Relaxed structures from a DFT study of Sb at the coincidence interface of Cu(111) with Ti-terminated TiN(111)

They can include metastable forms and reference structures, such as a clean host or a free molecule. Learned potentials proposed many of the starting structures, and made any amorphous part.

A periodic cell (Cu83N27SbTi36), relaxed in r2SCAN with the first 30 atoms held:
147
Lattice="7.5849 4.3791 0 -7.5849 4.3791 0 0 0 24.2582" pbc="T T T"
N 0.834 1.48 19.421
N -1.695 2.94 19.379
N 3.362 2.94 19.379
N -4.223 4.399 19.422
N 0.834 4.399 19.422
N 5.89 4.399 19.422
N -1.695 5.859 19.421
N 3.362 5.859 19.421
N 0.834 7.319 19.379
Ti -2.522 1.507 20.564
Ti 2.535 1.507 20.564
Ti -0.041 2.94 20.564
Ti 5.016 2.94 20.564
Ti -2.522 4.372 20.564
Ti 2.535 4.372 20.564
Ti 0.006 5.886 20.564
Ti 2.488 7.319 20.564
Ti 0.006 8.751 20.564
Cu -0.501 0.865 22.843
Cu -4.088 2.943 22.843
Cu -1.695 2.94 22.771
Cu 0.969 2.943 22.843
Cu 3.362 2.94 22.771
Cu -5.552 5.01 22.843
Cu -0.495 5.01 22.843
Cu 4.561 5.01 22.843
Cu -3.029 5.244 22.843
Cu 2.027 5.244 22.843
Cu -1.56 7.322 22.843
Cu 0.834 7.319 22.771
Cu -2.933 2.188 0.64
Cu -0.418 2.241 0.64
Cu 2.124 2.189 0.643
Cu -6.779 4.391 0.644
Cu -4.219 4.402 0.645
Cu -1.721 4.393 0.641
Cu 0.839 4.401 0.645
Cu 3.336 4.392 0.643
Cu 5.893 4.399 0.645
Cu -2.946 6.62 0.643
Cu -0.403 6.567 0.642
Cu 2.111 6.621 0.643
Cu -1.683 1.481 2.692
Cu 0.84 1.48 2.69
Cu -5.482 3.679 2.698
Cu -2.957 3.667 2.693
Cu -0.423 3.676 2.692
Cu 2.103 3.667 2.701
Cu 4.631 3.674 2.701
Cu -4.212 5.863 2.7
Cu -1.687 5.858 2.69
Cu 0.849 5.86 2.698
Cu 3.37 5.86 2.691
Cu -0.43 8.043 2.699
Cu -0.422 0.75 4.746
Cu -4.214 2.944 4.746
Cu -1.684 2.943 4.734
Cu 0.843 2.942 4.745
Cu -2.95 5.13 4.745
Cu -0.416 5.131 4.745
Cu 4.64 5.131 4.745
Cu 0.844 7.323 4.745
Cu 3.372 2.943 4.758
Cu -5.48 5.137 4.753
Cu 2.115 5.133 4.754
Cu -1.687 7.313 4.753
Cu -2.945 2.218 6.787
Cu -0.416 2.21 6.787
Cu 2.109 2.227 6.812
Cu -6.736 4.402 6.802
Cu -4.219 4.413 6.803
Cu -1.674 4.404 6.787
Cu 0.866 4.409 6.802
Cu 3.392 4.403 6.814
Cu 5.904 4.387 6.803
Cu -2.95 6.581 6.813
Cu -0.412 6.593 6.801
Cu 2.114 6.595 6.802
Cu -1.7 1.45 8.808
Cu -2.956 3.714 8.81
Cu -0.369 3.668 8.807
Cu 0.865 1.482 8.853
Cu -5.473 3.649 8.864
Cu 4.652 3.632 8.883
Cu 2.147 3.7 8.886
Cu -4.24 5.878 8.883
Cu -1.674 5.875 8.854
Cu 0.837 5.881 8.862
Cu 3.375 5.857 8.854
Cu -0.388 8.061 8.864
Cu -0.429 0.76 10.924
Cu -4.184 2.97 10.933
Cu -5.536 5.034 10.947
Cu -0.394 5.107 10.919
Sb -1.675 2.942 11.023
Cu 1.032 2.94 10.981
Cu 3.379 2.943 11.049
Cu 4.555 4.977 10.97
Cu -3.015 5.298 10.973
Cu 2.075 5.254 10.953
Cu -1.548 7.31 10.958
Cu 0.854 7.324 11.068
Ti -2.53 1.49 13.299
Ti 2.534 1.503 13.257
Ti -0.02 2.936 13.305
Ti 5.021 2.937 13.258
Ti -2.532 4.382 13.299
Ti 2.534 4.369 13.257
Ti 0.008 5.894 13.281
Ti 2.48 7.312 13.283
Ti 0.014 8.741 13.282
N -0.847 1.468 14.432
N -3.39 2.936 14.434
N 1.679 2.937 14.434
N -5.901 4.407 14.428
N -0.848 4.406 14.431
N 4.205 4.396 14.431
N 1.682 5.844 14.428
N -3.381 5.857 14.431
N -0.865 7.317 14.43
Ti -4.225 4.395 15.649
Ti 0.834 4.401 15.649
Ti 5.894 4.396 15.65
Ti -1.692 5.858 15.649
Ti 3.36 5.858 15.65
Ti 0.834 1.475 15.651
Ti -1.694 2.938 15.669
Ti 3.363 2.937 15.651
Ti 0.834 7.317 15.66
N -0.009 0.019 16.921
N -2.538 1.478 16.921
N 2.521 1.48 16.919
N -5.065 2.938 16.921
N -0.008 2.938 16.921
N 5.046 2.938 16.919
N -2.538 4.399 16.921
N 2.519 4.397 16.919
N -0.009 5.858 16.921
Ti -0.85 1.474 18.19
Ti -3.386 2.939 18.19
Ti 1.671 2.939 18.188
Ti -5.906 4.403 18.188
Ti -0.849 4.403 18.19
Ti 4.207 4.403 18.188
Ti -3.378 5.853 18.189
Ti 1.678 5.854 18.188
Ti -0.857 7.318 18.188

A periodic cell (Cu83N27SbTi36), relaxed in r2SCAN with the first 30 atoms held:
147
Lattice="7.5849 4.3791 0 -7.5849 4.3791 0 0 0 24.2582" pbc="T T T"
N 0.834 1.48 19.421
N -1.695 2.94 19.379
N 3.362 2.94 19.379
N -4.223 4.399 19.422
N 0.834 4.399 19.422
N 5.89 4.399 19.422
N -1.695 5.859 19.421
N 3.362 5.859 19.421
N 0.834 7.319 19.379
Ti -2.522 1.507 20.564
Ti 2.535 1.507 20.564
Ti -0.041 2.94 20.564
Ti 5.016 2.94 20.564
Ti -2.522 4.372 20.564
Ti 2.535 4.372 20.564
Ti 0.006 5.886 20.564
Ti 2.488 7.319 20.564
Ti 0.006 8.751 20.564
Cu -0.501 0.865 22.843
Cu -4.088 2.943 22.843
Cu -1.695 2.94 22.771
Cu 0.969 2.943 22.843
Cu 3.362 2.94 22.771
Cu -5.552 5.01 22.843
Cu -0.495 5.01 22.843
Cu 4.561 5.01 22.843
Cu -3.029 5.244 22.843
Cu 2.027 5.244 22.843
Cu -1.56 7.322 22.843
Cu 0.834 7.319 22.771
Cu -2.909 2.185 0.641
Cu -0.395 2.237 0.642
Cu 2.147 2.185 0.638
Cu -6.756 4.387 0.644
Cu -4.199 4.397 0.649
Cu -1.701 4.387 0.645
Cu 0.86 4.398 0.645
Cu 3.358 4.389 0.644
Cu 5.917 4.397 0.646
Cu -2.923 6.617 0.643
Cu -0.383 6.564 0.643
Cu 2.134 6.616 0.643
Cu -1.639 1.476 2.698
Cu 0.885 1.473 2.688
Cu -5.443 3.667 2.703
Cu -2.917 3.66 2.703
Cu -0.383 3.67 2.694
Cu 2.144 3.661 2.694
Cu 4.675 3.671 2.699
Cu -4.169 5.856 2.698
Cu -1.648 5.851 2.695
Cu 0.888 5.855 2.698
Cu 3.413 5.855 2.693
Cu -0.385 8.038 2.702
Cu -0.353 0.743 4.747
Cu -1.62 2.938 4.744
Cu 0.907 2.932 4.74
Cu 3.436 2.936 4.745
Cu -0.358 5.123 4.749
Cu 2.173 5.121 4.745
Cu -4.155 2.931 4.759
Cu -5.413 5.122 4.751
Cu -2.892 5.122 4.758
Cu 4.704 5.126 4.753
Cu -1.624 7.31 4.752
Cu 0.904 7.308 4.756
Cu -2.857 2.217 6.8
Cu -0.332 2.199 6.793
Cu 2.197 2.208 6.795
Cu -6.646 4.378 6.802
Cu -4.132 4.388 6.827
Cu -1.602 4.396 6.803
Cu 0.933 4.394 6.797
Cu 3.476 4.398 6.799
Cu 5.997 4.393 6.807
Cu -2.868 6.58 6.807
Cu -0.339 6.583 6.812
Cu 2.192 6.567 6.811
Cu 0.959 1.426 8.82
Cu -0.329 3.649 8.821
Cu 2.265 3.715 8.822
Cu -1.607 1.482 8.852
Cu -5.358 3.601 8.879
Cu 4.768 3.633 8.859
Cu -2.821 3.684 8.89
Cu -4.121 5.847 8.868
Cu -1.582 5.86 8.861
Cu 0.92 5.867 8.877
Cu 3.505 5.866 8.853
Cu -0.299 8.051 8.877
Cu -0.389 0.781 10.922
Cu 4.739 5.033 10.929
Cu -0.401 5.068 10.927
Cu -2.858 5.223 10.941
Cu -3.932 2.932 10.99
Sb 1.135 2.934 10.996
Cu 3.614 2.945 11.041
Cu -5.34 4.897 10.959
Cu 2.252 5.359 10.95
Cu -1.472 7.304 10.988
Cu -1.584 2.926 11.07
Cu 0.904 7.311 11.058
Ti -2.537 1.505 13.262
Ti 2.52 1.509 13.275
Ti -0.068 2.937 13.345
Ti 5.025 2.936 13.28
Ti -2.534 4.37 13.265
Ti 2.519 4.365 13.27
Ti -0.004 5.894 13.276
Ti 2.489 7.315 13.254
Ti -0.002 8.741 13.276
N -0.863 1.455 14.438
N -3.399 2.937 14.424
N -5.911 4.405 14.424
N -0.862 4.421 14.438
N 4.2 4.402 14.42
N 1.674 5.848 14.423
N -3.384 5.852 14.421
N -0.865 7.318 14.438
N 1.657 2.938 14.454
Ti -4.229 4.399 15.641
Ti 5.883 4.4 15.65
Ti 3.356 5.857 15.64
Ti 0.827 1.474 15.659
Ti -1.706 2.938 15.66
Ti 3.354 2.938 15.657
Ti 0.827 4.403 15.658
Ti -1.702 5.855 15.651
Ti 0.834 7.318 15.65
N -0.014 0.016 16.921
N -2.543 1.478 16.919
N 2.516 1.479 16.919
N -5.068 2.938 16.917
N -0.015 2.939 16.923
N 5.041 2.939 16.92
N -2.544 4.399 16.92
N 2.515 4.399 16.919
N -0.013 5.861 16.921
Ti -0.853 1.475 18.191
Ti -3.388 2.939 18.186
Ti 1.67 2.939 18.189
Ti -5.908 4.402 18.188
Ti -0.852 4.403 18.19
Ti 4.204 4.403 18.188
Ti -3.381 5.854 18.189
Ti 1.677 5.855 18.188
Ti -0.859 7.318 18.188

A periodic cell (Cu83N27SbTi36), relaxed in r2SCAN with the first 30 atoms held:
147
Lattice="7.5849 4.3791 0 -7.5849 4.3791 0 0 0 24.2582" pbc="T T T"
N 0.834 1.48 19.421
N -1.695 2.94 19.379
N 3.362 2.94 19.379
N -4.223 4.399 19.422
N 0.834 4.399 19.422
N 5.89 4.399 19.422
N -1.695 5.859 19.421
N 3.362 5.859 19.421
N 0.834 7.319 19.379
Ti -2.522 1.507 20.564
Ti 2.535 1.507 20.564
Ti -0.041 2.94 20.564
Ti 5.016 2.94 20.564
Ti -2.522 4.372 20.564
Ti 2.535 4.372 20.564
Ti 0.006 5.886 20.564
Ti 2.488 7.319 20.564
Ti 0.006 8.751 20.564
Cu -0.501 0.865 22.843
Cu -4.088 2.943 22.843
Cu -1.695 2.94 22.771
Cu 0.969 2.943 22.843
Cu 3.362 2.94 22.771
Cu -5.552 5.01 22.843
Cu -0.495 5.01 22.843
Cu 4.561 5.01 22.843
Cu -3.029 5.244 22.843
Cu 2.027 5.244 22.843
Cu -1.56 7.322 22.843
Cu 0.834 7.319 22.771
Cu -2.936 2.172 0.64
Cu -0.421 2.225 0.639
Cu 2.119 2.172 0.641
Cu -6.782 4.373 0.643
Cu -4.225 4.387 0.648
Cu -1.726 4.375 0.638
Cu 0.835 4.385 0.643
Cu 3.333 4.377 0.645
Cu 5.89 4.383 0.647
Cu -0.409 6.55 0.641
Cu -2.952 6.605 0.646
Cu 2.109 6.605 0.646
Cu 0.834 1.448 2.687
Cu -1.687 1.451 2.691
Cu -5.488 3.648 2.703
Cu -2.964 3.64 2.694
Cu -0.43 3.647 2.686
Cu 2.096 3.639 2.696
Cu 4.626 3.647 2.704
Cu -4.222 5.837 2.703
Cu -1.696 5.827 2.688
Cu 0.843 5.831 2.694
Cu 3.37 5.833 2.696
Cu -0.434 8.009 2.7
Cu -0.429 0.694 4.739
Cu -1.695 2.9 4.731
Cu 0.836 2.898 4.736
Cu -2.97 5.095 4.746
Cu -0.427 5.091 4.737
Cu 2.114 5.096 4.745
Cu -4.221 2.906 4.757
Cu 3.362 2.908 4.759
Cu -5.492 5.092 4.758
Cu 4.636 5.091 4.756
Cu -1.698 7.269 4.754
Cu 0.838 7.273 4.754
Cu -0.43 2.109 6.751
Cu -2.968 2.161 6.803
Cu 2.106 2.163 6.81
Cu -6.743 4.333 6.811
Cu 5.892 4.332 6.813
Cu -4.233 4.355 6.824
Cu -1.72 4.364 6.758
Cu 0.876 4.371 6.763
Cu 3.384 4.351 6.82
Cu -2.965 6.534 6.82
Cu -0.432 6.547 6.806
Cu 2.106 6.537 6.817
Cu 0.892 1.335 8.895
Cu -1.774 1.355 8.885
Cu -5.477 3.573 8.899
Cu -3.015 3.627 8.892
Sb -0.407 3.556 8.93
Cu 2.2 3.622 8.916
Cu 4.641 3.577 8.897
Cu -4.241 5.803 8.899
Cu -1.722 5.847 8.897
Cu 3.355 5.792 8.887
Cu 0.831 5.869 8.899
Cu -0.412 8.005 8.892
Cu -0.501 0.788 10.971
Cu -4.119 2.845 10.973
Cu -5.531 4.931 10.997
Cu 4.562 4.969 10.986
Cu -3.042 5.168 10.985
Cu 2.028 5.183 10.981
Cu -1.575 7.256 10.978
Cu 1.034 2.821 11.074
Cu 3.405 2.887 11.072
Cu -0.514 4.983 11.087
Cu 0.82 7.262 11.076
Cu -1.733 2.865 11.151
Ti -2.524 1.504 13.276
Ti 2.533 1.511 13.271
Ti -5.095 2.945 13.272
Ti 5.02 2.943 13.273
Ti -0.045 2.951 13.299
Ti -7.569 4.378 13.269
Ti -2.515 4.377 13.283
Ti 2.54 4.368 13.267
Ti 0.011 5.899 13.297
N -0.847 1.472 14.432
N -3.389 2.942 14.429
N 1.667 2.944 14.436
N -5.901 4.412 14.432
N -0.846 4.417 14.445
N 4.211 4.407 14.432
N -3.375 5.855 14.43
N 1.689 5.852 14.431
N -0.86 7.328 14.434
Ti -4.221 4.403 15.647
Ti 5.894 4.403 15.648
Ti 3.363 5.862 15.647
Ti 0.836 1.482 15.65
Ti -1.695 2.942 15.661
Ti 3.363 2.941 15.654
Ti 0.838 4.404 15.654
Ti -1.694 5.864 15.653
Ti 0.837 7.324 15.657
N -0.009 0.022 16.92
N -2.537 1.481 16.92
N 2.521 1.482 16.92
N -5.064 2.941 16.919
N -0.008 2.942 16.922
N 5.047 2.943 16.921
N -2.538 4.402 16.921
N 2.521 4.401 16.92
N -0.008 5.862 16.922
Ti -0.85 1.476 18.19
Ti -3.385 2.94 18.189
Ti 1.672 2.94 18.189
Ti -5.906 4.404 18.188
Ti -0.849 4.404 18.19
Ti 4.207 4.405 18.187
Ti -3.378 5.855 18.19
Ti 1.679 5.856 18.189
Ti -0.857 7.32 18.189

A periodic cell (Cu83N27SbTi36), relaxed in r2SCAN with the first 30 atoms held:
147
Lattice="7.5849 4.3791 0 -7.5849 4.3791 0 0 0 24.2582" pbc="T T T"
N 0.834 1.48 19.421
N -1.695 2.94 19.379
N 3.362 2.94 19.379
N -4.223 4.399 19.422
N 0.834 4.399 19.422
N 5.89 4.399 19.422
N -1.695 5.859 19.421
N 3.362 5.859 19.421
N 0.834 7.319 19.379
Ti -2.522 1.507 20.564
Ti 2.535 1.507 20.564
Ti -0.041 2.94 20.564
Ti 5.016 2.94 20.564
Ti -2.522 4.372 20.564
Ti 2.535 4.372 20.564
Ti 0.006 5.886 20.564
Ti 2.488 7.319 20.564
Ti 0.006 8.751 20.564
Cu -0.501 0.865 22.843
Cu -4.088 2.943 22.843
Cu -1.695 2.94 22.771
Cu 0.969 2.943 22.843
Cu 3.362 2.94 22.771
Cu -5.552 5.01 22.843
Cu -0.495 5.01 22.843
Cu 4.561 5.01 22.843
Cu -3.029 5.244 22.843
Cu 2.027 5.244 22.843
Cu -1.56 7.322 22.843
Cu 0.834 7.319 22.771
Cu -2.936 2.187 0.644
Cu -0.42 2.24 0.638
Cu 2.125 2.187 0.638
Cu -6.78 4.388 0.638
Cu -4.222 4.398 0.644
Cu -1.725 4.39 0.643
Cu 0.836 4.397 0.645
Cu 3.337 4.391 0.644
Cu 5.893 4.399 0.644
Cu -2.946 6.62 0.643
Cu -0.405 6.563 0.643
Cu 2.109 6.615 0.644
Cu -1.684 1.483 2.693
Cu 0.84 1.477 2.677
Cu -5.485 3.67 2.694
Cu -2.964 3.667 2.7
Cu -0.429 3.673 2.694
Cu 2.102 3.664 2.694
Cu 4.637 3.677 2.701
Cu -4.21 5.861 2.693
Cu -1.688 5.856 2.694
Cu 0.845 5.851 2.7
Cu 3.369 5.856 2.697
Cu -0.428 8.041 2.694
Cu -0.423 0.747 4.732
Cu -1.701 2.948 4.74
Cu 0.841 2.939 4.733
Cu 3.385 2.948 4.74
Cu -5.475 5.128 4.732
Cu 0.842 7.302 4.74
Cu -4.223 2.937 4.758
Cu -2.953 5.134 4.756
Cu -0.424 5.123 4.756
Cu 2.111 5.121 4.758
Cu 4.639 5.135 4.757
Cu -1.68 7.316 4.756
Cu -2.958 2.219 6.816
Cu -0.456 2.227 6.75
Cu 2.144 2.234 6.75
Cu -6.735 4.356 6.751
Cu -4.208 4.394 6.813
Cu -1.687 4.404 6.814
Cu 0.848 4.404 6.813
Cu 3.388 4.402 6.817
Cu 5.895 4.398 6.813
Cu -2.94 6.589 6.815
Cu -0.421 6.583 6.814
Cu 2.107 6.574 6.817
Cu -1.781 1.489 8.912
Sb 0.848 1.478 8.921
Cu -5.432 3.575 8.912
Cu 4.65 3.64 8.892
Cu -2.928 3.692 8.893
Cu -0.451 3.707 8.893
Cu 2.17 3.751 8.912
Cu -4.158 5.869 8.896
Cu -1.681 5.858 8.887
Cu 0.818 5.863 8.893
Cu 3.377 5.857 8.881
Cu -0.437 8 8.895
Cu -4.063 2.915 10.978
Cu -0.476 5.047 10.974
Cu 4.547 5.011 10.972
Cu -2.983 5.223 10.978
Cu 2.059 5.269 10.976
Cu -1.583 7.306 10.978
Cu -0.554 0.855 11.071
Cu 3.397 2.92 11.088
Cu -1.68 2.97 11.088
Cu 1.003 3.006 11.072
Cu -5.494 4.954 11.069
Cu 0.815 7.305 11.089
Ti -2.515 1.503 13.262
Ti 2.538 1.515 13.298
Ti -5.095 2.941 13.264
Ti -0.047 2.932 13.298
Ti 5.021 2.936 13.276
Ti -2.521 4.37 13.277
Ti 2.533 4.365 13.263
Ti 0.008 5.881 13.276
Ti 0.017 8.741 13.297
N -0.847 1.463 14.442
N -3.39 2.936 14.426
N 1.664 2.941 14.443
N -5.897 4.407 14.441
N -0.848 4.408 14.435
N 4.211 4.407 14.425
N -3.37 5.849 14.436
N 1.684 5.847 14.426
N -0.861 7.312 14.436
Ti 3.364 5.857 15.641
Ti 0.835 1.478 15.66
Ti -1.696 2.936 15.658
Ti 3.364 2.941 15.658
Ti -4.221 4.396 15.651
Ti 0.836 4.399 15.651
Ti 5.89 4.397 15.65
Ti -1.693 5.857 15.652
Ti 0.838 7.315 15.658
N -0.009 0.017 16.922
N -2.538 1.478 16.919
N 2.522 1.479 16.922
N -5.064 2.937 16.919
N -0.01 2.939 16.922
N 5.048 2.938 16.921
N -2.537 4.397 16.922
N 2.52 4.399 16.919
N -0.008 5.858 16.921
Ti -0.85 1.474 18.19
Ti -3.385 2.938 18.188
Ti 1.672 2.939 18.19
Ti -5.906 4.402 18.19
Ti -0.85 4.403 18.19
Ti 4.207 4.403 18.187
Ti -3.379 5.854 18.19
Ti 1.679 5.854 18.188
Ti -0.857 7.318 18.189

A periodic cell (Cu84N27SbTi36), relaxed in r2SCAN with the first 30 atoms held:
148
Lattice="7.5849 4.3791 0 -7.5849 4.3791 0 0 0 24.2582" pbc="T T T"
N 0.834 1.48 19.421
N -1.695 2.94 19.379
N 3.362 2.94 19.379
N -4.223 4.399 19.422
N 0.834 4.399 19.422
N 5.89 4.399 19.422
N -1.695 5.859 19.421
N 3.362 5.859 19.421
N 0.834 7.319 19.379
Ti -2.522 1.507 20.564
Ti 2.535 1.507 20.564
Ti -0.041 2.94 20.564
Ti 5.016 2.94 20.564
Ti -2.522 4.372 20.564
Ti 2.535 4.372 20.564
Ti 0.006 5.886 20.564
Ti 2.488 7.319 20.564
Ti 0.006 8.751 20.564
Cu -0.501 0.865 22.843
Cu -4.088 2.943 22.843
Cu -1.695 2.94 22.771
Cu 0.969 2.943 22.843
Cu 3.362 2.94 22.771
Cu -5.552 5.01 22.843
Cu -0.495 5.01 22.843
Cu 4.561 5.01 22.843
Cu -3.029 5.244 22.843
Cu 2.027 5.244 22.843
Cu -1.56 7.322 22.843
Cu 0.834 7.319 22.771
Cu -2.931 2.187 0.627
Cu -0.416 2.239 0.628
Cu 2.126 2.185 0.629
Cu -6.78 4.389 0.629
Cu -4.219 4.399 0.638
Cu -1.724 4.389 0.629
Cu 0.837 4.399 0.629
Cu 3.334 4.393 0.629
Cu 5.894 4.4 0.634
Cu -2.948 6.622 0.629
Cu -0.406 6.564 0.628
Cu 2.11 6.622 0.628
Cu -1.681 1.481 2.672
Cu 0.845 1.475 2.664
Cu -5.485 3.675 2.679
Cu -2.958 3.664 2.68
Cu -0.426 3.672 2.666
Cu 2.101 3.667 2.667
Cu 4.628 3.677 2.673
Cu -4.21 5.86 2.679
Cu -1.695 5.855 2.664
Cu 0.842 5.86 2.666
Cu 3.369 5.865 2.664
Cu -0.43 8.042 2.673
Cu -0.415 0.748 4.706
Cu -4.217 2.946 4.728
Cu -1.681 2.941 4.711
Cu 0.85 2.937 4.699
Cu 3.368 2.946 4.712
Cu -5.472 5.128 4.727
Cu -2.955 5.125 4.728
Cu -0.427 5.125 4.7
Cu 2.105 5.138 4.7
Cu 4.633 5.138 4.707
Cu -1.693 7.312 4.707
Cu 0.838 7.315 4.712
Cu -0.397 2.21 6.738
Cu 0.847 4.401 6.731
Cu 3.366 4.418 6.74
Cu 5.903 4.399 6.726
Cu -0.429 6.574 6.741
Cu -2.936 2.23 6.753
Cu 2.114 2.207 6.762
Cu -6.728 4.382 6.754
Cu -4.21 4.4 6.817
Cu -1.686 4.4 6.762
Cu -2.966 6.589 6.756
Cu 2.113 6.595 6.763
Cu -1.641 1.495 8.742
Cu 4.609 3.697 8.747
Cu -0.424 8.01 8.748
Cu 0.848 1.426 8.786
Cu -0.422 3.672 8.766
Cu 2.113 3.665 8.769
Cu -1.726 5.888 8.79
Cu 0.853 5.867 8.769
Cu 3.424 5.888 8.786
Cu -5.457 3.613 8.874
Cu -2.9 3.713 8.871
Cu -4.267 5.878 8.872
Cu -0.385 0.518 10.804
Cu 4.833 5.28 10.797
Cu -1.905 7.418 10.807
Cu -1.151 2.699 10.983
Cu 3.319 3.538 10.991
Sb 0.839 4.402 11.002
Cu 0.361 6.978 10.994
Cu 1.418 2.04 11.091
Cu -1.495 5.094 11.1
Cu 2.61 6.073 11.094
Cu -3.368 3.317 11.185
Cu -5.581 4.209 11.19
Cu -3.701 5.685 11.19
Ti -2.545 1.502 13.244
Ti 5.032 2.914 13.247
Ti -7.565 4.389 13.247
Ti 2.526 1.469 13.343
Ti -5.061 2.943 13.342
Ti -0.009 2.937 13.303
Ti -2.544 4.395 13.343
Ti 2.52 4.392 13.305
Ti -0.006 5.856 13.306
N -0.854 1.466 14.416
N 4.217 4.399 14.416
N -0.859 7.323 14.418
N -3.375 2.928 14.468
N 1.675 2.943 14.457
N -5.917 4.396 14.468
N -0.843 4.394 14.457
N 1.673 5.85 14.458
N -3.374 5.863 14.47
Ti 5.892 4.397 15.629
Ti 0.832 1.475 15.663
Ti -1.692 2.93 15.666
Ti 3.369 2.941 15.666
Ti -4.222 4.396 15.682
Ti 0.835 4.396 15.68
Ti -1.694 5.861 15.663
Ti 3.368 5.855 15.662
Ti 0.828 7.319 15.667
N -0.014 0.018 16.923
N -2.534 1.473 16.922
N 2.518 1.482 16.932
N -5.068 2.934 16.932
N -0.01 2.936 16.931
N 5.051 2.943 16.923
N -2.532 4.397 16.932
N 2.522 4.397 16.931
N -0.009 5.859 16.932
Ti -0.85 1.474 18.19
Ti -3.384 2.938 18.195
Ti 1.672 2.938 18.196
Ti -5.908 4.403 18.195
Ti -0.85 4.402 18.196
Ti 4.208 4.403 18.19
Ti -3.378 5.855 18.195
Ti 1.679 5.854 18.196
Ti -0.858 7.319 18.191

A periodic cell (Cu84N27SbTi36), relaxed in r2SCAN with the first 30 atoms held:
148
Lattice="7.5849 4.3791 0 -7.5849 4.3791 0 0 0 24.2582" pbc="T T T"
N 0.834 1.48 19.421
N -1.695 2.94 19.379
N 3.362 2.94 19.379
N -4.223 4.399 19.422
N 0.834 4.399 19.422
N 5.89 4.399 19.422
N -1.695 5.859 19.421
N 3.362 5.859 19.421
N 0.834 7.319 19.379
Ti -2.522 1.507 20.564
Ti 2.535 1.507 20.564
Ti -0.041 2.94 20.564
Ti 5.016 2.94 20.564
Ti -2.522 4.372 20.564
Ti 2.535 4.372 20.564
Ti 0.006 5.886 20.564
Ti 2.488 7.319 20.564
Ti 0.006 8.751 20.564
Cu -0.501 0.865 22.843
Cu -4.088 2.943 22.843
Cu -1.695 2.94 22.771
Cu 0.969 2.943 22.843
Cu 3.362 2.94 22.771
Cu -5.552 5.01 22.843
Cu -0.495 5.01 22.843
Cu 4.561 5.01 22.843
Cu -3.029 5.244 22.843
Cu 2.027 5.244 22.843
Cu -1.56 7.322 22.843
Cu 0.834 7.319 22.771
Cu -2.933 2.186 0.626
Cu -0.418 2.242 0.63
Cu 2.123 2.185 0.63
Cu -6.782 4.391 0.63
Cu -4.221 4.399 0.632
Cu -1.723 4.392 0.63
Cu 0.837 4.4 0.632
Cu 3.332 4.39 0.627
Cu 5.892 4.4 0.632
Cu -2.947 6.618 0.63
Cu -0.407 6.564 0.629
Cu 2.108 6.621 0.626
Cu -1.685 1.482 2.669
Cu 0.837 1.478 2.67
Cu -5.488 3.673 2.67
Cu -2.958 3.663 2.67
Cu -0.425 3.677 2.674
Cu 2.098 3.663 2.67
Cu 4.626 3.672 2.67
Cu -4.213 5.854 2.674
Cu -1.691 5.857 2.673
Cu 0.842 5.86 2.67
Cu 3.366 5.857 2.661
Cu -0.436 8.044 2.674
Cu -0.431 0.753 4.716
Cu -4.22 2.939 4.706
Cu -1.685 2.947 4.704
Cu 0.845 2.942 4.715
Cu 3.37 2.933 4.704
Cu -5.482 5.122 4.714
Cu -2.952 5.124 4.72
Cu -0.421 5.133 4.719
Cu 2.103 5.127 4.706
Cu 4.633 5.13 4.705
Cu -1.695 7.318 4.72
Cu 0.83 7.32 4.705
Cu -2.927 2.228 6.731
Cu -0.426 2.221 6.745
Cu 2.117 2.21 6.745
Cu -6.749 4.392 6.745
Cu 3.373 4.373 6.731
Cu 2.081 6.601 6.731
Cu -4.205 4.393 6.771
Cu -1.681 4.412 6.766
Cu 0.844 4.412 6.772
Cu 5.888 4.396 6.772
Cu -2.943 6.581 6.766
Cu -0.433 6.59 6.766
Cu 3.374 5.86 8.626
Cu 0.843 1.481 8.718
Cu -1.681 1.437 8.805
Cu 4.617 3.619 8.845
Cu -5.439 3.696 8.803
Cu -2.895 3.682 8.846
Cu -0.44 3.673 8.804
Cu 2.065 3.691 8.805
Cu -4.201 5.877 8.8
Cu 0.807 5.903 8.845
Cu -0.414 8.032 8.803
Cu -1.685 5.86 8.857
Cu -0.2 0.613 10.8
Cu 0.612 2.817 10.802
Cu -5.468 5.389 10.795
Cu -1.229 4.569 11.026
Cu -3.029 6.098 11.023
Cu -0.803 6.896 11.023
Cu -1.77 2.364 11.081
Cu 2.917 3.293 11.077
Cu -3.743 3.891 11.134
Cu 5.227 4.236 11.136
Cu 1.038 5.063 11.136
Sb 3.369 5.854 11.078
Cu 1.377 7.535 11.075
Ti 2.548 1.477 13.245
Ti -0.022 2.958 13.247
Ti 7.565 4.371 13.245
Ti -2.535 1.475 13.341
Ti -5.064 2.934 13.339
Ti 5.049 2.918 13.308
Ti -2.52 4.403 13.309
Ti 2.519 4.395 13.339
Ti -0.023 5.864 13.308
N -0.834 1.474 14.424
N 1.667 2.922 14.423
N -5.914 4.411 14.422
N -3.375 2.936 14.464
N -0.844 4.393 14.452
N 4.203 4.391 14.463
N -3.385 5.851 14.451
N 1.675 5.859 14.464
N -0.852 7.322 14.452
Ti 0.836 1.476 15.637
Ti -1.688 2.937 15.666
Ti 3.36 2.932 15.666
Ti -4.221 4.401 15.661
Ti 0.831 4.395 15.662
Ti 5.895 4.393 15.662
Ti -1.694 5.856 15.668
Ti 3.363 5.856 15.694
Ti 0.833 7.321 15.666
N -0.007 0.022 16.924
N -2.533 1.479 16.932
N 2.515 1.477 16.924
N -5.068 2.94 16.932
N -0.006 2.934 16.924
N 5.047 2.938 16.929
N -2.537 4.396 16.929
N 2.518 4.394 16.932
N -0.007 5.858 16.929
Ti -0.849 1.475 18.191
Ti -3.384 2.94 18.196
Ti 1.671 2.938 18.191
Ti -5.906 4.403 18.191
Ti -0.849 4.402 18.193
Ti 4.208 4.402 18.197
Ti -3.379 5.854 18.193
Ti 1.678 5.853 18.197
Ti -0.856 7.318 18.193
